First-principles data

MS-B86bl gives MgMo2Pt3 (P4/mmm) a formation energy per atom of -0.48 eV/atom.
WC predicts that KNa2Au3SbP (R3m) has a formation energy per atom of -0.40 eV/atom.
DFT-PBEsol gives Mn3HgTe4 (Pm) (remark: not the ground state) a formation energy per atom of 0.07 eV/atom.
DFT-r2SCAN predicts that La2ZnSi (lanthanum zinc silicide) (#26) has a formation energy per atom of -0.57 eV/atom.
PET-MAD-S 1.6 (machine-learned potential) gives La2PtAl (Amm2) a formation energy per atom of -0.83 eV/atom.
DFT (LDA) gives In4HfO8 (indium hafnium oxide) (#12) a formation energy per atom of -2.34 eV/atom.
r2SCAN+D3(BJ) predicts that Bi2Se4Sr3Te2 (#166) has a formation energy per atom of -1.45 eV/atom.
DFT (LDA) predicts that RbYSSe (R3m) has a formation energy per atom of -1.91 eV/atom.
WC gives AlGa3NSb3 (#25) a formation energy per atom of -0.12 eV/atom.
DFT-HSE06 predicts that Zr4Nb4Al3Ga intermetallic (#38) has a formation energy per atom of -0.40 eV/atom.
rev-vdW-DF2 predicts that BiSbSnSr2 (#11) (remark: doubtful: it includes the strain energy of another functional's geometry) has a formation energy per atom of -0.60 eV/atom.
DFT-r2SCAN gives Ru4CuAl5 intermetallic (#123) a formation energy per atom of -0.67 eV/atom.
DFT (LDA) predicts that RbK3Se2 (rubidium potassium selenide) (#115) has a formation energy per atom of -1.23 eV/atom.
DFT-HSE06 predicts that FO4Rb3Se (#215) has a formation energy per atom of -1.74 eV/atom.
vdW-DF-C09 predicts that ZnSn3O4 (zinc tin oxide) (#25) has a formation energy per atom of -1.36 eV/atom.
r2SCAN+D3(BJ) predicts that AlGa3S4F4 (P3m1) has a formation energy per atom of -1.81 eV/atom.
MACE-MPA-0 (machine-learned potential) predicts that Mn5Ni intermetallic (#189) has a formation energy per atom of -0.04 eV/atom.
DFT (LDA) predicts that TiZr4Zn3 intermetallic (#123) (remark: doubtful: it includes the strain energy of another functional's geometry) has a formation energy per atom of -0.21 eV/atom.
r2SCAN-L predicts that Al4SnSiS2 (I-4) has a formation energy per atom of -0.39 eV/atom.
DFT-r2SCAN gives La2Ru2Zn (Immm) a formation energy per atom of -0.27 eV/atom.
MACE-MPA-0 (machine-learned potential) gives Ta2ZrWC2 (tantalum zirconium tungsten carbide) (#156) a formation energy per atom of -0.45 eV/atom.
DFT-r2SCAN predicts that AlAs2In3Sb2 (#156) has a formation energy per atom of -0.29 eV/atom.
DFT (LDA) predicts that BCoLaN (#129) has a formation energy per atom of -1.15 eV/atom.
rMS-RPBEl gives Zr6Ga2P (P-62m) a formation energy per atom of -0.75 eV/atom.
DFT-HSE06 predicts that Pb2CdSnTe4 (lead cadmium tin telluride) (#99) has a formation energy per atom of -0.38 eV/atom.
optB88-vdW gives LiHgI3 (lithium mercury iodide) (#12) a formation energy per atom of -1.10 eV/atom.
r2SCAN+rVV10 gives In2ZrCl6 (indium zirconium chloride) (#164) a formation energy per atom of -1.69 eV/atom.
SevenNet-0 (machine-learned potential) predicts that La4O12Si2Y (#8) has a formation energy per atom of -3.15 eV/atom.
PBEsol+D3(BJ) predicts that BaCa3O4 (Cmmm) (remark: doubtful: it includes the strain energy of another functional's geometry) has a formation energy per atom of -2.99 eV/atom.
MACE-MPA-0 (machine-learned potential) gives CaGePPd2 (#107) a formation energy per atom of -0.79 eV/atom.
DFT-r2SCAN gives ZnCdP4 (Pc) a formation energy per atom of -0.25 eV/atom.
MS-B86bl predicts that CdMgSSe (#156) has a formation energy per atom of -0.94 eV/atom.